Calculated properties

intermetallic PtCu$_{3}$Zn$_{4}$ (Pmma, orthorhombic), Zn$_{Pt}$ (q = 0) center, supercell of 32 atoms by HISS -> near-Fermi-level density of states (DOS, window half-width ≈ 0.4 eV) 0.215 states/eV per atom
intermetallic SrAu$_{11}$Cu (P-1, triclinic), V$_{Au}$ (q = 0) center (next to 10 Au), supercell of 26 atoms by HISS -> near-Fermi-level density of states (DOS, window half-width ≈ 0.4 eV) 0.206 states/eV per atom